DFT results

Compound; Symmetry; Case; Method; Remark; Result
β-trisilicon tetranitride; -; B_Si-Si_N, on the N site with 3 Si neighbours at a mean 1.73 Å, net spin 1 μB at charge -1 and 0 μB at charge -2, in a metastable form at charge -2; HISS; "one charge is never the lowest (negative U); the same atoms are lower as another defect; such values missed their lab check"; "reorganization energy in charge state -1, from the optimized geometry of charge state -2 0.74 eV; Huang–Rhys factor in charge state -1, starting from the geometry of charge state -2 9.3; effective phonon energy at charge -1, -1/-2 configuration coordinate 70 meV; reorganization energy in charge state -2, from the optimized geometry of charge state -1 0.74 eV; Huang–Rhys factor in charge state -2, starting from the geometry of charge state -1 9.3; effective phonon energy at charge -2, -1/-2 configuration coordinate 70 meV"
α-aluminium oxide; -; W_Al, net spin 1 μB at charge +2 and 2 μB at charge +1; HISS; "a lower state was found; such values missed their lab check"; "reorganization energy in charge state +2, from the optimized geometry of charge state +1 1.25 eV; Huang–Rhys factor in charge state +2, starting from the geometry of charge state +1 15; effective phonon energy at charge +2, +2/+1 configuration coordinate 78 meV; reorganization energy in charge state +1, from the optimized geometry of charge state +2 1.29 eV; Huang–Rhys factor in charge state +1, starting from the geometry of charge state +2 15; effective phonon energy at charge +1, +2/+1 configuration coordinate 76 meV"
β-gallia; #12; C_O-V_O, on the O site with 3 Ga neighbours at a mean 1.91 Å and the O site with 4 Ga neighbours at a mean 2.01 Å, net spin 0 μB at charge +2 and 1 μB at charge +1, in a metastable form at charge +2; HSE; "one charge is never the lowest (negative U); such values missed their lab check"; "reorganization energy in charge state +2, from the optimized geometry of charge state +1 0.93 eV; Huang–Rhys factor in charge state +2, starting from the geometry of charge state +1 20; effective phonon energy at charge +2, +2/+1 configuration coordinate 40 meV; reorganization energy in charge state +1, from the optimized geometry of charge state +2 0.95 eV; Huang–Rhys factor in charge state +1, starting from the geometry of charge state +2 20; effective phonon energy at charge +1, +2/+1 configuration coordinate 40 meV"
tetragonal rutile stannic oxide; -; P_O, net spin 0 μB at charge +7 and 1 μB at charge +6, in a metastable form at charge +6; r²SCAN; "it has rearranged away from the named sites; one charge is never the lowest (negative U); an unsure charge correction; from an extrapolated curve; such values missed their lab check"; "reorganization energy in charge state +6, from the optimized geometry of charge state +7 0.58 eV; Huang–Rhys factor in charge state +6, starting from the geometry of charge state +7 21"
m-hafnium dioxide; -; W_Hf-V_Hf, net spin 2 μB at charge +2 and 1 μB at charge +1; HSE; "the same atoms are lower as another defect; the pair isn't bound at some charges; from an extrapolated curve; such values missed their lab check"; "reorganization energy in charge state +2, from the optimized geometry of charge state +1 1.43 eV; Huang–Rhys factor in charge state +2, starting from the geometry of charge state +1 45"
ordered Hf₀.₅Zr₀.₅O₂; #7; C_O-Hᵢ, on the O site with 1 Hf + 2 Zr neighbours at a mean 2.11 Å, net spin 0 μB at charge +3 and 1 μB at charge +2, in a metastable form at charge +2; r²SCAN; "it has rearranged away from the named sites; one charge is never the lowest (negative U); from an extrapolated curve; such values missed their lab check"; "reorganization energy in charge state +2, from the optimized geometry of charge state +3 2.65 eV; Huang–Rhys factor in charge state +2, starting from the geometry of charge state +3 60"
zircon-type hafnium orthosilicate; -; Cu_Hf, net spin 1 μB at charge -2 and 0 μB at charge -3; r²SCAN; such values missed their lab check; "reorganization energy in charge state -2, from the optimized geometry of charge state -3 0.91 eV; Huang–Rhys factor in charge state -2, starting from the geometry of charge state -3 21; effective phonon energy at charge -2, -2/-3 configuration coordinate 34 meV; reorganization energy in charge state -3, from the optimized geometry of charge state -2 0.88 eV; Huang–Rhys factor in charge state -3, starting from the geometry of charge state -2 21; effective phonon energy at charge -3, -2/-3 configuration coordinate 32 meV"
α-quartz germanium oxide; #152; V_O, net spin 1 μB at charge +1 and 0 μB at charge 0, in a metastable form at charge +1; r²SCAN; "one charge is never the lowest (negative U); from an extrapolated curve; such values missed their lab check"; "reorganization energy in charge state +1, from the optimized geometry of charge state 0 0.89 eV; Huang–Rhys factor in charge state +1, starting from the geometry of charge state 0 38"
quartz (silicon dioxide); #154; Bᵢ, net spin 0 μB at charge +3 and 1 μB at charge +2; HSE; "one charge is never the lowest (negative U); an unsure charge correction; from an extrapolated curve; such values missed their lab check"; reorganization energy in charge state +2, from the optimized geometry of charge state +3 3.23 eV
gallium(III) arsenide (GaAs); -; S_As-V_As, net spin 1 μB at charge +1 and 0 μB at charge 0; DD-r2SCAN; "one charge is never the lowest (negative U); from an extrapolated curve; such values missed their lab check"; reorganization energy in charge state +1, from the optimized geometry of charge state 0 0.46 eV
rutile (titania); -; Cu_Ti, net spin 2 μB at charge -1 and 1 μB at charge -2; HISS; "depends on the cell's size; such values missed their lab check"; "reorganization energy in charge state -1, from the optimized geometry of charge state -2 0.95 eV; Huang–Rhys factor in charge state -1, starting from the geometry of charge state -2 19; effective phonon energy at charge -1, -1/-2 configuration coordinate 42 meV; reorganization energy in charge state -2, from the optimized geometry of charge state -1 0.95 eV; Huang–Rhys factor in charge state -2, starting from the geometry of charge state -1 19; effective phonon energy at charge -2, -1/-2 configuration coordinate 42 meV"
zinc(II) oxide (ZnO); -; Mg_Zn-V_O, net spin 0 μB at charge +2 and 1 μB at charge +1; HISS; "one charge is never the lowest (negative U); the pair isn't bound at some charges; such values missed their lab check"; "reorganization energy in charge state +2, from the optimized geometry of charge state +1 1.44 eV; Huang–Rhys factor in charge state +2, starting from the geometry of charge state +1 69; effective phonon energy at charge +2, +2/+1 configuration coordinate 19 meV; effective phonon energy at charge +1, +2/+1 configuration coordinate 18 meV; luminescence band width at 0 K for capture of a hole by the defect with charge +1 0.45 eV"
diamond cubic Si; Fd-3m; C on Si's site next to interstitial N, net spin 1 μB at charge 0 and 0 μB at charge -1; r²SCAN; such values missed their lab check; "reorganization energy in charge state 0, from the optimized geometry of charge state -1 0.15 eV; Huang–Rhys factor in charge state 0, starting from the geometry of charge state -1 5.0; effective phonon energy at charge 0, 0/-1 configuration coordinate 29 meV; reorganization energy in charge state -1, from the optimized geometry of charge state 0 0.12 eV; Huang–Rhys factor in charge state -1, starting from the geometry of charge state 0 4.1; effective phonon energy at charge -1, 0/-1 configuration coordinate 30 meV"
α-germanium monoselenide; #62; Cuᵢ; r2SCAN+rVV10 with HSE06 band edges; "a lower state may be missing; unreliable, as a larger cell changes the relaxation energy greatly"; reorganization energy for hole capture by the q = -1 defect 0.34 eV
rhombohedral lanthanum aluminum oxide; -; substitutional vanadium on the aluminum site, net spin 1 μB at charge +1 and 2 μB at charge 0; DD-r2SCAN; such values missed their lab check; "reorganization energy in charge state +1, from the optimized geometry of charge state 0 1.06 eV; Huang–Rhys factor in charge state +1, starting from the geometry of charge state 0 21; effective phonon energy at charge +1, +1/0 configuration coordinate 43 meV; reorganization energy in charge state 0, from the optimized geometry of charge state +1 1.08 eV; Huang–Rhys factor in charge state 0, starting from the geometry of charge state +1 22; effective phonon energy at charge 0, +1/0 configuration coordinate 42 meV"
magnesia (MgO); -; Cu_Mg, net spin 1 μB at charge 0 and 0 μB at charge -1; DD-r2SCAN; such values missed their lab check; "reorganization energy in charge state 0, from the optimized geometry of charge state -1 1.48 eV; Huang–Rhys factor in charge state 0, starting from the geometry of charge state -1 21; effective phonon energy at charge 0, 0/-1 configuration coordinate 67 meV; reorganization energy in charge state -1, from the optimized geometry of charge state 0 1.51 eV; Huang–Rhys factor in charge state -1, starting from the geometry of charge state 0 21; effective phonon energy at charge -1, 0/-1 configuration coordinate 66 meV"
3C-carborundum; #216; Cr_Si, net spin 1 μB at charge +1 and 2 μB at charge 0; r²SCAN; such values missed their lab check; "reorganization energy in charge state +1, from the optimized geometry of charge state 0 0.27 eV; Huang–Rhys factor in charge state +1, starting from the geometry of charge state 0 3.0; effective phonon energy at charge +1, +1/0 configuration coordinate 79 meV; reorganization energy in charge state 0, from the optimized geometry of charge state +1 0.30 eV; Huang–Rhys factor in charge state 0, starting from the geometry of charge state +1 3.4; effective phonon energy at charge 0, +1/0 configuration coordinate 81 meV"
zinc-blende ZnS; -; V_Zn, net spin 0 μB at charge 0 and 1 μB at charge -1; r²SCAN; "the spin is unsure; one charge is never the lowest (negative U); less sure for a partly filled level; such values missed their lab check"; reorganization energy in charge state -1, from the optimized geometry of charge state 0 2.63 eV
monoclinic zirconium oxide; #14; Pt_Zr, net spin 2 μB at charge +2 and 1 μB at charge +1; HSE; "the same atoms are lower as another defect; from an extrapolated curve; such values missed their lab check"; "reorganization energy in charge state +2, from the optimized geometry of charge state +1 0.72 eV; Huang–Rhys factor in charge state +2, starting from the geometry of charge state +1 15"
gallium(III) nitride (GaN); -; Ca_Ga-P_N, net spin 0 μB at charge +3 and 1 μB at charge +2, in a metastable form at charge +3; HISS; "it has rearranged away from the named sites; one charge is never the lowest (negative U); the same atoms are lower as another defect; such values missed their lab check"; "reorganization energy in charge state +3, from the optimized geometry of charge state +2 0.64 eV; Huang–Rhys factor in charge state +3, starting from the geometry of charge state +2 17; effective phonon energy at charge +3, +3/+2 configuration coordinate 31 meV; reorganization energy in charge state +2, from the optimized geometry of charge state +3 0.71 eV; Huang–Rhys factor in charge state +2, starting from the geometry of charge state +3 20; effective phonon energy at charge +2, +3/+2 configuration coordinate 32 meV"
disilicon dinitride oxide (Si₂N₂O); #36; B_Si, net spin 1 μB at charge 0 and 0 μB at charge -1; HISS; such values missed their lab check; "reorganization energy in charge state 0, from the optimized geometry of charge state -1 1.09 eV; Huang–Rhys factor in charge state 0, starting from the geometry of charge state -1 14; effective phonon energy at charge 0, 0/-1 configuration coordinate 72 meV; reorganization energy in charge state -1, from the optimized geometry of charge state 0 1.26 eV; Huang–Rhys factor in charge state -1, starting from the geometry of charge state 0 14; effective phonon energy at charge -1, 0/-1 configuration coordinate 82 meV"
cubic diamond (carbon); -; Al_C-Hᵢ, net spin 0 μB at charge 0 and 1 μB at charge -1; HSE; "the pair isn't bound at some charges; such values missed their lab check"; reorganization energy in charge state 0, from the optimized geometry of charge state -1 1.85 eV
aluminium nitride (AlN); -; Co_Al, net spin 4 μB at charge 0 and 3 μB at charge -1; HISS; such values missed their lab check; "reorganization energy in charge state 0, from the optimized geometry of charge state -1 0.73 eV; Huang–Rhys factor in charge state 0, starting from the geometry of charge state -1 8.3; effective phonon energy at charge 0, 0/-1 configuration coordinate 81 meV; reorganization energy in charge state -1, from the optimized geometry of charge state 0 0.73 eV; Huang–Rhys factor in charge state -1, starting from the geometry of charge state 0 8.6; effective phonon energy at charge -1, 0/-1 configuration coordinate 78 meV"
c-indium sesquioxide; -; Re_In, on the In site with 6 O neighbours at a mean 2.18 Å, net spin 2 μB at charge +2 and 3 μB at charge +1, in a metastable form at charge +2; r²SCAN; "from an extrapolated curve; such values missed their lab check"; "reorganization energy in charge state +1, from the optimized geometry of charge state +2 0.78 eV; Huang–Rhys factor in charge state +1, starting from the geometry of charge state +2 16"
ceria (CeO2); Fm-3m; vacancy of O, net spin 1 μB at charge +1 and 2 μB at charge 0; DD-r2SCAN; such values missed their lab check; "reorganization energy in charge state +1, from the optimized geometry of charge state 0 0.53 eV; Huang–Rhys factor in charge state +1, starting from the geometry of charge state 0 8.6; effective phonon energy at charge +1, +1/0 configuration coordinate 59 meV; effective phonon energy at charge 0, +1/0 configuration coordinate 48 meV; luminescence band width at 0 K for capture of a hole by the defect with charge 0 0.32 eV"
hexagonal lanthanum(III) oxide; -; Fe_La, net spin 6 μB at charge +3 and 7 μB at charge +2, in a metastable form at charge +3; r²SCAN; "the same atoms are lower as another defect; may be a broken-symmetry spin state; the spin is unsure; a lower electronic state was found; from an extrapolated curve; such values missed their lab check"; "reorganization energy in charge state +3, from the optimized geometry of charge state +2 0.96 eV; Huang–Rhys factor in charge state +3, starting from the geometry of charge state +2 26"
2H-molybdenum(IV) sulfide; -; N_S, net spin 1 μB at charge 0 and 0 μB at charge -1; DD-r2SCAN; such values missed their lab check; "reorganization energy in charge state 0, from the optimized geometry of charge state -1 0.02 eV; Huang–Rhys factor in charge state 0, starting from the geometry of charge state -1 0.70; effective phonon energy at charge 0, 0/-1 configuration coordinate 29 meV; reorganization energy in charge state -1, from the optimized geometry of charge state 0 0.02 eV; Huang–Rhys factor in charge state -1, starting from the geometry of charge state 0 0.73; effective phonon energy at charge -1, 0/-1 configuration coordinate 30 meV"
BN; F-43m; N on B's site, net spin 0 μB at charge 0 and 1 μB at charge -1; DD-r2SCAN; "a lower electronic state was found; such values missed their lab check"; "reorganization energy in charge state 0, from the optimized geometry of charge state -1 2.11 eV; Huang–Rhys factor in charge state 0, starting from the geometry of charge state -1 21; effective phonon energy at charge 0, 0/-1 configuration coordinate 96 meV; effective phonon energy at charge -1, 0/-1 configuration coordinate 78 meV; luminescence band width at 0 K for capture of a hole by the defect with charge -1 0.63 eV"
gallium(III) phosphide (GaP); -; Ti_Ga, net spin 1 μB at charge 0 and 2 μB at charge -1; HSE; such values missed their lab check; "reorganization energy in charge state 0, from the optimized geometry of charge state -1 0.10 eV; Huang–Rhys factor in charge state 0, starting from the geometry of charge state -1 3.6; effective phonon energy at charge 0, 0/-1 configuration coordinate 24 meV; reorganization energy in charge state -1, from the optimized geometry of charge state 0 0.10 eV; Huang–Rhys factor in charge state -1, starting from the geometry of charge state 0 3.5; effective phonon energy at charge -1, 0/-1 configuration coordinate 25 meV"
luzonite-type Ga₀.₇₅Al₀.₂₅As; -; Pd_Al, an ordered alloy; DD-RSH-CAM; unreliable, as a larger cell changes the relaxation energy greatly; "relaxation energy for electron capture in charge state 0 0.18 eV; mean phonon energy of the q → q − 1 electron-capture transition with q = 0 20 meV"
2H-tungsten disulphide; #194; C_S, net spin 0 μB at charge 0 and 1 μB at charge -1; r²SCAN; such values missed their lab check; "reorganization energy in charge state 0, from the optimized geometry of charge state -1 0.06 eV; Huang–Rhys factor in charge state 0, starting from the geometry of charge state -1 2.0; effective phonon energy at charge 0, 0/-1 configuration coordinate 31 meV; reorganization energy in charge state -1, from the optimized geometry of charge state 0 0.07 eV; Huang–Rhys factor in charge state -1, starting from the geometry of charge state 0 2.0; effective phonon energy at charge -1, 0/-1 configuration coordinate 33 meV"
indium gallium zinc oxide (InGaZnO₄); #10; Hf_In-Fᵢ, with its cations ordered, on the In site with 6 O neighbours at a mean 2.19 Å, net spin 0 μB at charge +2 and 1 μB at charge +1; r²SCAN; "the same atoms are lower as another defect; a lower electronic state was found; one charge would lose its carrier to a band; from an extrapolated curve; such values missed their lab check"; reorganization energy in charge state +1, from the optimized geometry of charge state +2 3.28 eV